Computed values

The Sr_Ga defect in β-gallium sesquioxide (1×10²⁰ defects per cm³ on octahedral gallium sites, each of charge -1, ignoring scattering by free electrons and holes) was studied in r2SCAN + T-matrix and Boltzmann transport (remark: this method missed its lab check on dopants that give free carriers; the defect's scattering is probably a little low; the longest shear waves are probably too slow), where its ⟨τ_ph-def⁻¹⟩ at 1 THz equals 0.77 ns⁻¹.
The Sb_Zn defect in ZnInGaO4 (IGZO) (No. 160) (modeled as ordered, q = +3 defects at 1E20/cm³, no phonon scattering by electrons or holes) was studied in HSE06 (partly with r2SCAN force constants) + T-matrix and Boltzmann transport (remark: the same calculation in r2SCAN missed its lab check on dopants that give free carriers; the defect's scattering is probably a little low; the real, disordered material conducts heat much less well), where its ⟨τ_ph-def⁻¹⟩ at 0.5 THz equals 0.058 ns⁻¹ and its ⟨τ_ph-def⁻¹⟩ at 1 THz equals 1.3 ns⁻¹.